Calculated properties

Me-amd adsorbed on Si-terminated NiSi2(111) precovered with 5.2 CH3 per nm², 1.15 nm² cell, Me-amd: N,N'-dimethylacetamidinate by rev-vdW-DF2 => shortest adsorbate-to-substrate N–Si bond distance 1.88 Å, maximum C-N bond length within the adsorbate 1.48 Å, carbon–carbon bond length in the adsorbate 1.51 Å